Within HSE06, a Zr atom (bonded to 7 O at 2.03 to 2.37 Å; 6.3 Å into the orthorhombic Hf0.5Zr0.5O2 from the interface) in a stack of orthorhombic Hf0.5Zr0.5O2(100) on amorphous SiO2 (remark: one small model of the interface; the alloy is an ordered stand-in) is found to have an intrinsic-atomic-orbital (IAO) charge of Zr (ground state) of 1.61 e. Within HSE06, a Zr atom (bonded to 8 O at 2.09 to 2.48 Å; 2.2 Å into the amorphous ZrO2 from the SiO2/ZrO2 interface nearest the channel's upper face) in a stack of ZrO2/SiO2 bilayer on (001) silicon (remark: one small model of the interface) is found to have an intrinsic-atomic-orbital (IAO) charge of Zr (ground state) of 1.58 e. A Zr atom (bonded to 6 O at 2.02 to 2.32 Å; 2.4 Å from the defect's centre; 5.0 Å into the amorphous ZrO2 from the interface) at an O vacancy (charge +1; spin moment 1 μB; 3.1 Å into the amorphous ZrO2 from the interface) in a stack of non-crystalline ZrO2 layer over a non-crystalline Al2O3 underlayer was studied in HSE06 (remark: one small model of the interface; includes a wider rearrangement of the stack), where its intrinsic-atomic-orbital (IAO) charge of Zr (ground state) equals 1.59 e. Within HSE06, a Zr atom (bonded to 7 O at 2.06 to 2.25 Å; 6.3 Å into the monoclinic ZrO2 from the interface) in a stack of (001)-oriented monoclinic ZrO2 on amorphous SiO2 (remark: one small model of the interface) is found to have an intrinsic-atomic-orbital (IAO) charge of Zr (ground state) of 1.59 e.